Simulation summary

compound & space group & system & functional & remark & result \\
\hline
Ba$_2$NdV$_3$O$_{11}$ & #14 & - & DFT-HSE06 & 4f levels left out & calculated lowest direct bandgap 5.23 eV \\
CdZn2S3 & Cmc21 & (100) surface & DFT-r2SCAN & - & ionization potential (IP) 6.53 eV \\
CaPd$_6$As & #225 & - & DFT-r2SCAN & - & ΔE$_f$ -0.34 eV atom⁻¹ \\
TiAu$_2$ & #139 & ISPIN = 1 & DFT-r2SCAN & - & shear modulus G 39.6 GPa; modulus of elasticity in tension 110 GPa \\
Na2AgIn3 & Cm & - & r²SCAN+rVV10 & - & density 5.47 g/cm^3; signed distance to the hull of all other phases (positive above) 44 meV/atom; E$_{coh}$ 2.39 eV atom⁻¹; DOS(E$_F$) 0.30 per eV per atom \\
MoGa$_{15}$Ge$_4$Sb$_8$Te$_4$ & #1 & (001) facet & r²SCAN+rVV10 & - & γ$_{surf}$ 0.70 J m-2 \\
B2 ScAg & Pm-3m & neutral Ag vacancy & r²SCAN with the RPA's correction & - & formation energy of a neutral vacancy of the highest-electronegativity element, including the random phase approximation correction 1.51 eV \\
ordered NiIn$_{0.2}$Al$_{0.8}$ & #123 & - & DFT-r2SCAN & - & density 6.91 g/cm^3; signed distance to the hull of all other phases (positive above) 28 meV/atom; E$_{coh}$ 4.56 eV atom⁻¹; DOS(E$_F$) 0.42 per eV per atom \\
Nd2Fe4Co13 & R3m & - & DFT-r2SCAN & - & density 8.45 g/cm^3; signed distance to the hull of all other phases (positive above) 68 meV/atom; DOS(E$_F$) 0.84 per eV per atom \\
Ni13Zn3 & Amm2 & - & DFT-r2SCAN & - & root mean square Fermi velocity 3.04 10⁵ m/s; ω$_p$ (E ∥ a) 4.60 eV; Drude plasma frequency for E ∥ b 5.20 eV; intraband plasma frequency for c-axis polarisation 4.77 eV \\
GaZr6N3 & P21/m & - & DFT-r2SCAN & - & density 6.84 g/cm^3; signed distance to the hull of all other phases (positive above) 94 meV/atom; E$_{coh}$ 6.44 eV atom⁻¹; DOS(E$_F$) 0.53 per eV per atom \\
Zn$_3$N$_4$Te & #31 & - & DFT-r2SCAN & - & compression modulus 150 GPa \\
LiPd$_5$Bi$_2$ & #51 & - & DFT-r2SCAN & - & magnetic moment 0.00 μ_B/atom \\
ScSbS$_3$ & #11 & (001) facet & DFT-r2SCAN & - & γ$_{surf}$ 0.03 J m-2 \\
SrAg$_2$Al$_3$ & #191 & - & DFT-r2SCAN & - & ΔE$_f$ -0.30 eV atom⁻¹ \\
Cs2AsCl5 & I4mm & - & r²SCAN+rVV10 & - & ΔE$_f$ -1.66 eV atom⁻¹ \\